First-principles data

Within RPBE + harmonic transition-state theory on rescaled r2SCAN geometries and vibrations, Nᵢ diffusion in hexagonal V₂AlC (space group P6₃/mmc) (in the fastest direction, within the (001) plane, under 1 bar each of NH3 and H2, as if the solution stayed dilute and no compound formed) (remark: not checked against measurements; one saddle of the network is mostly a move of host atoms, with an assumed prefactor; beyond the dilute limit, so only a formal value) is found to have a base-10 logarithm of the permeability in atoms per meter per second at 400 °C of 7.6 and a base-10 logarithm of the permeability in atoms per meter per second at 800 °C of 13.7.
the aqueous oxidation of the Si-P bond of Si(OH)3-PH2 (a cluster model of phosphorus-doped silicon) by HO2⁻ (3 further explicit waters, etchant at 1 mol/L, multistep oxidation) was studied in LC-ωPBE-D3(BJ)/SMD//B3LYP-D4 (remark: this method missed its lab check), where its Gibbs free energy of association of the separated reactants into the reactant complex at 25 °C equals -19.1 kJ/mol, its ΔG_TS1 relative to the sum of the isolated reactants (Si–O bond making, T = 25 °C) equals 25.5 kJ/mol, its free-energy difference at 25 °C (first intermediate, an adduct, minus separated reactants) equals 8.5 kJ/mol, its Gibbs free energy of TS2 (Si–P bond cleavage) relative to the separated reactants at 25 °C equals 29.2 kJ/mol, its ΔG of the second intermediate vs. separated reactants (bond broken, new group bound to the center, 25 °C) equals -5.9 kJ/mol and its Gibbs energy of the third transition state relative to the separated reactants (P-O forming and O-O breaking, 25 °C) equals 64.1 kJ/mol.
Within HISS + one-dimensional multiphonon theory with HSE06 coupling, interstitial H in MgO (space group Fm-3m) (net spin 0 μB at charge +1 and 1 μB at charge 0) (remark: one charge is never the lowest (negative U); one vibration describes it poorly; from an extrapolated curve; other routes probably dominate; such values missed their lab check badly, and real capture can be far faster) is found to have a σn (direct multiphonon, 300 K, q = +1) of 8.3e-18 cm².
a 5-layer stack of H-MoTe2 in AbA BcB AbA CaC AbA stacking (sites lettered from the bottom, anions in capitals) was studied in HSE06 on r2SCAN+rVV10 geometries (remark: not checked against measurements), where its Ev(Γ) vs. top-surface vacuum level equals -5.125 eV, its projected weight of the highest-energy valence band state on layer 1 from the bottom equals 11 %, its projected weight of the highest-energy valence band state on layer 2 from the bottom equals 46 %, its projected weight of the highest-energy valence band state on layer 3 from the bottom equals 33 %, its projected weight of the highest-energy valence band state on layer 4 from the bottom equals 8 % and its projected weight of the highest-energy valence band state on layer 5 from the bottom equals 1 %.